[MACE-MPA-0 (machine-learned potential)] CaAlGaB2O7 in R3c: E_form = -2.8 eV atom⁻¹
[hybrid DFT (HSE06)] Au1 Co2 Cu1 Sn4 in P-3m1 (remark: doubtful: it includes the strain energy of another functional's geometry): E_form = 0.1 eV atom⁻¹
[MACE-MPA-0 (machine-learned potential)] TiCo4Ge6 in I-42m: E_form = -0.3 eV atom⁻¹
[r²SCAN+D3(BJ)-ATM] In5P4Sb in Cm: E_form = -0.3 eV atom⁻¹